Y2Rh4Ge3 (Cmce) by DFT-r2SCAN => bare Drude plasma energy 2.57 eV, minimum Drude plasma frequency over polarization directions 2.23 eV, lowest volume plasmon energy Ep 16.89 eV, solar absorptance αs (opaque) 44 %, visible transmittance T_vis at a film thickness of 10 nm 22 %, hyperbolic spectral bandwidth Δ(ħω) 0.00 eV
calcium tin selenide Ca2SnSe3 (Immm, orthorhombic) by r2SCAN+rVV10 => electron effective mass 0.17 m_e
KHo(CO3)2 (C2/c) by DFT-r2SCAN => compression modulus 66 GPa
lithium calcium zirconium sulfide Li2CaZrS4 (P2/m, monoclinic) by DFT-r2SCAN => m* of holes at 2° from the normal to (100) 0.61 m_e, hole effective mass along the b axis 1.2 m_e, hole mass 2° off the c-axis 1.9 m_e
Ba2ZnS2F2 (P-4m2) by DFT-r2SCAN => Bader partial charge averaged over Ba sites 1.60 e, Bader partial charge averaged over Zn sites 0.88 e, Bader partial charge averaged over S sites -1.19 e, Bader partial charge averaged over F sites -0.85 e
Pb(AsF6)2 (P-4m2) by r2SCAN+rVV10 => dE_g/dP -197 meV/GPa, calculated volume deformation potential of the band gap aV 3.33 eV, calculated V(∂Eg^dir/∂V) 1.14 eV, bulk modulus 16.9 GPa
Rb2RuBr6 (Fm-3m) by r2SCAN+rVV10 shifted to the HSE06 gap => n∞ 2.30, optical permittivity ε_opt 5.27, RI at 589 nm 2.08, direct absorption edge (α = 1 μm⁻¹) 1.62 eV, calculated absorption threshold measured from the band-gap energy 0.11 eV, direct absorption edge (α = 10 μm⁻¹) 1.62 eV
Ra3In2O5Cl2 (I4/mmm, tetragonal) by DFT-HSE06 => calculated bandgap energy 2.51 eV
lanthanum iridium oxide La6Ir2O (P21/c, monoclinic) by DFT-r2SCAN => average Bader volume of La 27.9 Å3, average Bader volume of Ir 34.4 Å3, average Bader volume of O 13.4 Å3
yttrium bismuth oxide Y2Bi2O7 (Cm, monoclinic) by DFT-r2SCAN => Bader partial charge averaged over Y sites 2.26 e, Bader partial charge averaged over Bi sites 2.20 e, Bader partial charge averaged over O sites -1.27 e
C10H14S2 (C2/c, monoclinic) by r2SCAN+rVV10 => E(VB) − E(VB−1) 0.14 eV
sodium palladium arsenide NaPd4As3 (Imm2, orthorhombic) by DFT-r2SCAN => maximum ρλ over the transport axes 22.2 ×10⁻¹⁶ Ω m²
intermetallic MgPdIn2 (Cmcm, orthorhombic) by DFT-r2SCAN => number of 4d electrons per palladium atom in filled states 9.4, EF-referenced center of mass of the occupied Pd 4d partial DOS -3.48 eV, number of 5s electrons per indium atom in filled states 1.2, EF-referenced center of mass of the occupied In 5s partial DOS -5.80 eV, number of 5p electrons per indium atom in filled states 2.4, EF-referenced center of mass of the occupied In 5p partial DOS -3.27 eV
scandium palladium silicide Sc2Pd3Si2 (Pbam, orthorhombic) by DFT-r2SCAN => lightness (L*) 76, a* (CIELAB colour) 1, CIE 1976 b* coordinate 4, C* 4
barium nickel zirconium nitride BaNiZr2N4 (Cmcm, orthorhombic) by DFT-r2SCAN => ΔHf -1.26 eV per atom
Y4MgAg5 (P4/mmm) by DFT-r2SCAN (remark: metallic, and in good metals electrons carry most of the heat) => K/μ 2.51, P-wave velocity VP 4.01 km s⁻¹, transverse sound velocity 2.04 km s⁻¹, average sound velocity 2.29 km s⁻¹, θ_Debye 240 K, κph,min 0.56 W/(m K)